crystal; symmetry; case; method; remark; result
amorphous In-Zn oxide (In:Zn = 1:2); -; "O atom (neighbours Zn at 1.92 Å (which has 4 O), Zn at 1.95 Å (4 O), In at 2.09 Å (6 O); 3.96 Å from the defect) at an O vacancy (charge 0; the missing O was bonded to 2 In and 2 Zn; nearest metals In at 1.5 Å, Zn at 1.9 Å, In at 2.6 Å, Zn at 3.0 Å and Zn at 3.0 Å), 1 eV broadening, energy scale calibrated to ZnO's measured peak"; r2SCAN with half a core hole; "such values missed their lab check; a learned potential made the glass"; "onset energy of the oxygen K-edge NEXAFS spectrum at the 0.25 Mb level 530.99 eV; O K-edge XAS intensity-weighted average energy (IWAE, 528–548 eV) 538.69 eV; oxygen K-edge absorption peak energy (1st of 5 peaks) 532.8 eV; E_peak (O K-edge XAS, 2nd of 5 peaks) 534.5 eV; O K-edge absorption peak energy (3rd of 5 peaks) 537.2 eV; 4th peak energy in O K-XANES (of 5 peaks) 539.7 eV"
the reaction Si2H6* → SiH3SiH2* + H* on Mo(110) precovered with 7.1 F per nm²; -; 1.12 nm² cell; RPBE//rev-vdW-DF2; "the layer rearranges into a higher form than its reference, and a lower one may exist; an adsorbate has partly split; an adsorbed state may be short-lived; it may split as it lands"; activation barrier relative to the adsorbed reactant 0.19 eV
bare GaN(10-10) surface; -; "C atom (bonded to 3 H and C; one of 3 alike) of intact adsorbed AlEt3, θ = 1.01 nm⁻²"; HSE06 ΔSCF on r2SCAN+rVV10 geometries; "not checked against measurements; at best metastable, as a reacted form is lower"; ΔBE(C 1s) vs. C bonded to 3 H and C in AlEt3(g) -0.46 eV
zircon (ZrSiO4); -; O vacancy complexed with P at the Si position (V_O–P_Si), q = +1; r²SCAN; -; "Si Bader charge (one atom, 4.6 Å from the defect center) 3.18 e; O Bader charge (one atom, 4.8 Å from the defect center) -1.46 e"
Fe_Zr in free-standing monolayer 1T-ZrS2; -; -; HSE06; "the defect holds the carrier little better than the perfect sheet does; such values missed their lab check"; "(+2/+1) CTL above the VBM -0.25 eV; (+2/+1) CTL below the CBM 2.30 eV; Fermi-level position of the +2/+1 charge-state transition, with the vacuum level as zero -7.36 eV"
a-In-Zn-O (cation ratio In:Zn = 1:1); -; O atom (bonded to 2 In and 2 Zn at 1.97 to 2.31 Å), melt-quench model no. 5, without defects; r2SCAN with semicore states; "such values missed their lab check; a learned potential made the glass; the sign means little, as η is near 1"; oxygen-17 quadrupolar coupling C_Q 2.51 MHz
bare (110) surface of rutile SnO2; -; ligand transfer O* + Hacnac → O-H* + acnac* (acnac = 4-iminopent-2-en-2-olate), which hands acnac to a top Sn atom (originally bonded to 5 O), cell area 1.29 nm²; rev-vdW-DF2//r2SCAN+rVV10; "not checked against measurements; sensitive to the slab's thickness"; "activation energy from the adsorbed state 0.24 eV; ETS − E_separated reactants -2.02 eV; reverse activation energy 0.39 eV"
CH2NH adsorbed on Al/Cu-terminated θ-CuAl2(101); -; -; rev-vdW-DF2; -; "shortest C-Al distance (adsorbate C, surface Al) 2.01 Å; shortest N-Al distance (adsorbate N, surface Al) 1.91 Å; shortest N-Cu distance (adsorbate N, surface Cu) 2.04 Å; longest intra-adsorbate C-H bond length 1.11 Å; C–N bond length in the adsorbate 1.49 Å; N–H bond length in the adsorbate 1.03 Å"
(001) facet of monoclinic-phase HfO2, fluorinated to 7.6 bridging F per nm²; -; C atom (bonded to 2 H, O and C) of intact adsorbed EtOH, θ = 0.95 nm⁻²; r2SCAN ΔSCF on r2SCAN+rVV10 geometries; "its lab check passed, but had no case like this; one of several forms of this termination; the surface is metastable, as it has a lower form"; C 1s binding energy (referenced to the vacuum level of the adsorbate-free surface, calibrated to one measured line) 292.39 eV
interstitial Co in a-SiOₓ with stoichiometry parameter x = 1.75; -; cell average, taking the minimum-energy configuration from each cell; r²SCAN; "not checked against measurements; the glass is a bond-switching model; charge or spin leaves the guest in some cells; inside a band"; (+3/+2) CTL above the VBM -1.02 eV
W adatom on the mixed Si–W termination of C11b WSi2(103); -; without surface reconstruction; RPBE + transition-state theory with r2SCAN vibrations; "the same calculation in r2SCAN missed its lab check on pure metals' adatoms; its lowest form is W on Si's site plus Si adatom; this ideal face wouldn't be stable in equilibrium"; log10[Dd (cm²/s)] along [010] at T = 300 °C -6.9
a-In-Zn-O (cation ratio In:Zn = 2:1); -; In atom (bonded to 6 O at 2.09 to 2.36 Å), melt-quench model no. 5, without defects; r2SCAN with semicore states; "such values missed their lab check, which had only other elements; a learned potential made the glass"; QCC C_Q for In-115 211 MHz
gaseous ScCl2(OtBu); -; name: (tert-butoxo)dichloroscandium; r2SCAN-D4//ωB97X-D3(BJ); not checked against measurements; "first vertical ionization energy 9.67 eV; adiabatic ionization potential 9.23 eV; VEA 1.04 eV; EA (adiabatic) 1.26 eV; VDE (anion) 1.49 eV"
pristine (-111) facet of m-ZrO2; -; O atom (bonded to C and Si, and to Zr of the surface) of intact adsorbed SiMe3(OMe), θ = 0.75 nm⁻²; r2SCAN ΔSCF on r2SCAN+rVV10 geometries; "its lab check passed, but had no case like this; at best metastable, as a reacted form is lower"; "O 1s binding energy (referenced to the vacuum level of the adsorbate-free surface, calibrated to one measured line) 538.11 eV; O 1s core-level shift with respect to the substrate line 2.96 eV; initial-state part of BE(O 1s) − BE(substrate O 1s) 1.55 eV; O 1s core-level shift from the substrate line (final-state part only) 1.41 eV"
structurally rearranged model of a-Si3N4 with F and NH species; -; one impact of a neutral 35 eV Ar atom, normal incidence, impact parameter 1.77 Å to H (0.7 Å above the top) and 1.30 Å to N (at the top), slab at 0 K; r2SCAN molecular dynamics; "one trajectory, not a mean; a learned potential made the glass"; "energy of the most energetic N recoil in the target 5.22 eV; energy of the most energetic F recoil in the target 1.17 eV; energy of the most energetic H recoil in the target 1.39 eV"
HfZrO4; Pc; Rh on Hf's site, polar orthorhombic phase, Hf and Zr in alternate (001) planes, charge +1, spin 1, about C1 symmetry, nucleus: O with 1 Rh at 1.95 Å, 1 Hf at 2.07 Å and 1 Zr at 2.22 Å, 1.95 Å from the atom with the most spin; HSE06; -; p-orbital spin population in the atom's PAW sphere 0.036 electrons